Compound  Case  Functional  Remark  ⟨ICOHP⟩ of intact Pd–Pd back bonds, before modification, surface Pd sites taking up 1 added Cl [eV]  Bond-averaged ICOHP for intact back bonds from surface Pd with 1 added Cl to neighboring Pd, after modification [eV]
clean Pd(111) surface after uptake of 1.3 Cl atoms/nm²  0.79 nm² cell  r²SCAN+rVV10  from a provisional projection; its electronic state is in doubt; r2SCAN+rVV10's magnetism here may be an artefact  -0.91  -0.83